{"compound": "Sc8AlInN10", "space_group": "P4/m", "method": "GGA-PBE", "remark": "doubtful: it includes the strain energy of another functional's geometry", "mixing energy relative to Sc4InN5 and Sc4AlN5 in the I4/m structure [meV per atom]": 10.58}